DFT results

Sn4Sb5Te3 in P-3m1 by r2SCAN+rVV10 => magnetic moment 0.0 μ_B/atom
Al2Pt2Si in P-3m1 by rev-vdW-DF2 => magnetic moment 0.0 μ_B/atom